| Compound | System | Theory | Remark | VBM depth below vacuum [eV] |
|---|---|---|---|---|
| Ge₂SeTe | two-dimensional crystal, +6% in-plane biaxial strain | rev-vdW-DF2 | - | 5.13 |
| Ga₂SeS | two-dimensional crystal | PBE+D3 | doubtful | 6.15 |
| Sb4Se3Te3 | sheet, +0.75% uniaxial strain along a shortest lattice vector | PBE | - | 5.21 |
| Hf₄TiSnS₁₂ | two-dimensional crystal | HSEsol | - | 6.90 |
| WTe₂ | two-dimensional crystal, uniaxially strained in-plane by +0.8%, normal to a shortest lattice vector | HSE06@PBE | doubtful: the step to a band edge, which was taken from another method's bands, may not hold here | 4.85 |
| AlSe | two-dimensional crystal, uniaxially strained by +1.5% along a shortest lattice vector | PBEsol | - | 5.12 |
| In₆TeSSe₄ | two-dimensional crystal, uniaxially strained in-plane by +3.2%, normal to a shortest lattice vector | PBE+rVV10L | doubtful | 5.77 |
| SnPbSSe | two-dimensional crystal, +0.75% in-plane biaxial strain | HSE06@PBE | doubtful | 4.94 |
| Bi5SbSeTe8 | sheet | PBE0@PBE | - | 5.80 |
| Sb₂SSeI₂ | two-dimensional crystal, -1.5% in-plane biaxial strain | PBE+D3(BJ) | - | 6.03 |
| In₄Te₂SeS | two-dimensional crystal | HSE06 | doubtful: differences from other cells or methods may come from unequal k-meshes, smearings or other settings | 6.13 |
| ZrTe₂I₂ | two-dimensional crystal | PBEsol | - | 5.33 |
| PbSnBr4 | sheet | PBEsol | - | 6.57 |
| AlI₃ | two-dimensional crystal, +1% in-plane biaxial strain | PBE | - | 6.29 |
| Bi₂Se₃ | two-dimensional crystal | optB88-vdW | - | 6.18 |
| BiNbS₂Se₂ | two-dimensional crystal | PBEsol | - | 5.50 |
| W₂Mo₂S₇Se | two-dimensional crystal, +0.5% in-plane biaxial strain | PBEsol | doubtful | 5.67 |
| InGaSe₂ | two-dimensional crystal | HSE03 | doubtful | 6.25 |
| Zr₄SSe₇ | two-dimensional crystal | WC | - | 5.71 |
| Mo2S3Se | sheet, -0.5% biaxial strain in its plane | PBEsol | doubtful | 5.54 |
| TlGaSSe | two-dimensional crystal | LDA | doubtful | 5.21 |
| MoO₂ | two-dimensional crystal, +4% in-plane biaxial strain | RPBE | - | 6.32 |
| HfZrS₄ | two-dimensional crystal, uniaxially strained by +3.6% along a shortest lattice vector | r2SCAN | - | 6.76 |
| GeSb2Se4 | sheet, -2% uniaxial strain in its plane, at right angles to a shortest lattice vector | r2SCAN | doubtful | 4.89 |